{"formula": "Zr₄BiAsP₂", "sg": "No. 187", "xc": "DFT (r2SCAN)", "real part of the dielectric function at 633 nm": 5.3, "imaginary part of the dielectric constant at a wavelength of 633 nm": 20}
{"formula": "Au₂RhIn", "sg": "No. 123", "xc": "DFT (r2SCAN)", "real part of the dielectric function at 633 nm": -0.09, "imaginary part of the dielectric constant at a wavelength of 633 nm": 17}
{"formula": "Y₄Ni₃Bi₈", "sg": "No. 115", "xc": "r²SCAN+rVV10", "real part of the dielectric function at 633 nm": 0.15, "imaginary part of the dielectric constant at a wavelength of 633 nm": 10}
{"formula": "Sc₂Pt₅Al", "sg": "No. 55", "xc": "DFT (r2SCAN)", "real part of the dielectric function at 633 nm": 7.7, "imaginary part of the dielectric constant at a wavelength of 633 nm": 33}
{"formula": "CuZn₅", "sg": "No. 51", "xc": "DFT (r2SCAN)", "real part of the dielectric function at 633 nm": -3.6, "imaginary part of the dielectric constant at a wavelength of 633 nm": 45}
{"formula": "BaNi₂Ge₂", "sg": "No. 63", "xc": "DFT (r2SCAN)", "real part of the dielectric function at 633 nm": -2.2, "imaginary part of the dielectric constant at a wavelength of 633 nm": 12}
{"formula": "Ta₂PdPt₆", "sg": "No. 12", "xc": "DFT (r2SCAN)", "real part of the dielectric function at 633 nm": 1.4, "imaginary part of the dielectric constant at a wavelength of 633 nm": 31}
{"formula": "Ti₂MnAl", "sg": "No. 123", "xc": "DFT (r2SCAN)", "real part of the dielectric function at 633 nm": 17, "imaginary part of the dielectric constant at a wavelength of 633 nm": 30}
{"formula": "Y₂FeAu", "sg": "No. 123", "xc": "DFT (r2SCAN)", "real part of the dielectric function at 633 nm": -3.3, "imaginary part of the dielectric constant at a wavelength of 633 nm": 9.2}
{"formula": "La₃Ir₂In₃", "sg": "No. 189", "xc": "DFT (r2SCAN)", "real part of the dielectric function at 633 nm": -6.0, "imaginary part of the dielectric constant at a wavelength of 633 nm": 22}
{"formula": "MoZn₂Al", "sg": "No. 123", "xc": "DFT (r2SCAN)", "real part of the dielectric function at 633 nm": 4.3, "imaginary part of the dielectric constant at a wavelength of 633 nm": 12}
{"formula": "L21 TmAu₂In", "xc": "DFT (r2SCAN)", "real part of the dielectric function at 633 nm": -20, "imaginary part of the dielectric constant at a wavelength of 633 nm": 11}
{"formula": "Mg₂Pd₅Ag", "sg": "No. 55", "xc": "DFT (r2SCAN)", "real part of the dielectric function at 633 nm": -4.1, "imaginary part of the dielectric constant at a wavelength of 633 nm": 17}
{"formula": "LaPdP", "sg": "No. 194", "xc": "DFT (r2SCAN)", "real part of the dielectric function at 633 nm": 8.8, "imaginary part of the dielectric constant at a wavelength of 633 nm": 20}
{"formula": "MnCo₂Zn", "sg": "No. 44", "xc": "DFT (r2SCAN)", "real part of the dielectric function at 633 nm": -0.80, "imaginary part of the dielectric constant at a wavelength of 633 nm": 16}
{"formula": "NiRhGe₂", "sg": "No. 26", "xc": "DFT (r2SCAN)", "real part of the dielectric function at 633 nm": 9.5, "imaginary part of the dielectric constant at a wavelength of 633 nm": 22}